DFT results

| compound | space group | system | method | result |
|---|---|---|---|---|
| rhombohedral CrAlF₆ | R3̄, No. 148 | - | PBEsol+DMFT | maximum PM-phase persistent d-shell moment 2.943 μ_B; max. instantaneous d moment 3.023 μ_B |
| rhombohedral Ti₄CuAl₃ | R3m, No. 160 | (112̄0) surface plane, 4.3 Å film | PBEsol+DMFT | maximum PM-phase persistent d-shell moment 0.646 μ_B; max. instantaneous d moment 1.759 μ_B; QP mass enhancement 1.389 |
| RbFe2Te3 | C2221 | Co substituting for Fe, 1 in 8 | PBEsol+DMFT | maximum PM-phase persistent d-shell moment 2.504 μ_B; max. instantaneous d moment 2.759 μ_B |
| rhombohedral MgNi₄P₂ | R3̄m, No. 166 | (112̄0) surface plane, 3.8 Å film | PBEsol+DMFT | maximum PM-phase persistent d-shell moment 0.089 μ_B; max. instantaneous d moment 0.978 μ_B; QP mass enhancement 1.372 |
| Ti4IrCu | - | (110) film, about 8 Å thick, with Li for the outermost Cu | PBEsol+DMFT | maximum PM-phase persistent d-shell moment 0.673 μ_B; max. instantaneous d moment 1.825 μ_B; QP mass enhancement 1.359 |
| trigonal TiMo₃C₂N₂ | P3m1, No. 156 | B replacing C (next to 3 Mo and 3 Ti), 1 in 8 | PBEsol+DMFT | maximum PM-phase persistent d-shell moment 0.209 μ_B; max. instantaneous d moment 1.737 μ_B |
| rhombohedral AgInSe₂ | R3̄m, No. 166 | Mn replacing Ag, 25% Mn | PBEsol+DMFT | maximum PM-phase persistent d-shell moment 4.788 μ_B; max. instantaneous d moment 4.812 μ_B |
| Cd2CuP2O8 | P-1 | - | PBEsol+DMFT | maximum PM-phase persistent d-shell moment 0.861 μ_B; max. instantaneous d moment 0.938 μ_B |